Calculated properties

KAsHf2O6 (Amm2, orthorhombic) was studied in r²SCAN, where its electron effective mass equals 1.25 m0.
Rb2KAg3Sb2 (R-3m, rhombohedral) (ε_biax = +1% in the (10-10) plane) was studied in GGA-PBEsol, where its electron effective mass equals 0.31 m0.
NaYCo4O8 (F-43m, cubic) ((001) plane strained biaxially by -3%, remaining dimensions unchanged) was studied in GGA-PBEsol (remark: doubtful), where its electron effective mass equals 0.96 m0.
As4SO7 (P-1, triclinic) (P = 6 GPa) was studied in r²SCAN+D3(BJ) (remark: doubtful), where its electron effective mass equals 1.56 m0.
LiCa2AgCl6 (R3, rhombohedral) (ε_biax = +2% in the (0001) plane) was studied in optPBE-vdW, where its electron effective mass equals 0.55 m0.
beta-tridymite SiO2 (sheared by +3.6% between the [1-100] and [0001] axes) was studied in GLLB-SC, where its electron effective mass equals 0.62 m0. Experiment gives SiO2 (amorphous) an electron mass of 0.5 m_e (film, tunnelling effective mass, thermally grown thin oxide, Fowler-Nordheim tunnelling).
Pb3SSe2 (C2/c, monoclinic) was studied in r²SCAN (remark: doubtful), where its electron effective mass equals 0.16 m0.
Within rev-vdW-DF2, InGaS3 (Cmc2_1, orthorhombic) (+1% uniaxial deformation along [001]) is found to have an electron effective mass of 0.18 m0.
Within r²SCAN+rVV10, C10H4N4S4 (P21/c) is found to have an electron effective mass of 2.92 m0.
Within r²SCAN, MgVO3 (Cmcm) (-1% biaxial strain in the (010) plane) is found to have an electron effective mass of 2.35 m0.
Within r²SCAN, MgCd2Hg2Se5 (C2, monoclinic) is found to have an electron effective mass of 0.07 m0.
AlN (Fm-3m, cubic) (-1.5% uniaxial deformation along [001]) was studied in HSE, where its electron effective mass equals 0.38 m0.
BaP2O4H4 (Ccce, orthorhombic) (-0.5% uniaxial deformation along [001]) was studied in HSE06+D3(BJ), where its electron effective mass equals 0.71 m0.
Within rVV10, NbSeSH (R3m, rhombohedral) (-3% uniaxial deformation along [11-20]) (remark: doubtful) is found to have an electron effective mass of 0.72 m0.
LiZn2GaO4 (I-42m) was studied in GGA-PBEsol, where its electron effective mass equals 0.27 m0.
HgMgSeTe (Pmn2_1, orthorhombic) was studied in SCAN, where its electron effective mass equals 0.10 m0.
CaSbAsO6 (P-31m, trigonal) was studied in AM05, where its electron effective mass equals 0.51 m0.
Within HSE06+D3(BJ), C6Cl2N2S4 (P2_1/c, monoclinic) (P = 6 GPa) is found to have an electron effective mass of 0.84 m0.
C3H12GaN (R3m, rhombohedral) was studied in vdW-DF3-opt1, where its electron effective mass equals 2.02 m0.
dolomite CaMgC2O6 (R-3) was studied in HSE, where its electron effective mass equals 1.55 m0.
LiH4PCO3 (P21/c) was studied in HSE06+D3(BJ), where its electron effective mass equals 0.62 m0.
Within HSE, NaCdBr3 (R-3, rhombohedral) is found to have an electron effective mass of 0.31 m0.
Within BLYP, Ga4Al4P5As3 (Pmm2, orthorhombic) (remark: doubtful) is found to have an electron effective mass of 0.19 m0.
La4SeS3O4 (Cm, monoclinic) (P = 4 GPa) was studied in GGA-PBEsol, where its electron effective mass equals 0.51 m0.
Within r²SCAN, InGa5Al2As8 (C2, monoclinic) (P = 1.5 GPa) is found to have an electron effective mass of 0.09 m0.
BiAlF6 (R-3, rhombohedral) was studied in TASK, where its electron effective mass equals 1.24 m0.
Within r²SCAN, B5N3PAs (Imm2) is found to have an electron effective mass of 0.34 m0.
Within r²SCAN, MgZnO2 (Cm) (+1.6% biaxial strain in the (001) plane) is found to have an electron effective mass of 0.29 m0.
Within r²SCAN+rVV10, ScIn3C3 (P63/mmc) (on the lattice of ScGa3C3) is found to have an electron effective mass of 0.62 m0.
Hg2Zn2Se3Te (C2, monoclinic) was studied in HSE, where its electron effective mass equals 0.07 m0.
Pb2SeS (P-4m2, tetragonal) was studied in GGA-PBEsol (remark: doubtful: the gap is so narrow that the bands may be inverted), where its electron effective mass equals 0.44 m0.
Within r²SCAN, Sn2SiGeO8 (Pmma, orthorhombic) is found to have an electron effective mass of 0.26 m0.